DFT results

- monoclinic ordered CdS0.5Se0.5 in Cm, monoclinic: DFT (r2SCAN) hole effective mass (harmonic mean over directions) 0.350 mₑ